alpha-Al2O3 (R-3c), vacancy of O next to a vacancy of O, charge -1, spin 1/2, about Ci symmetry, nucleus: Al with 5 O at 1.88 to 1.98 Å, 2.86 Å from the atom with the most spin, mean of 2 alike by hybrid DFT (HSE06) (remark: the sign means little, as η is near 1) -> ²⁷Al quadrupolar coupling constant -4.03 MHz, ηQ 0.96
aluminium nitride, H-N pair (Hᵢ–Nᵢ), charge -1, spin 1/2, about Cs symmetry, nucleus: Al with 4 N at 1.78 to 1.89 Å, 3.33 Å from the atom with the most spin by DD-PBE0 on HSE06 geometries (remark: this charge is never the stable one) -> ²⁷Al quadrupolar coupling constant 7.86 MHz, site spin magnetisation (Voronoi-cell integration) 0.004 electrons